Computed values

Crystal	Space group	Theory	E_f [eV/atom]
GaNiSbS4	R-3m	r²SCAN+rVV10	-0.5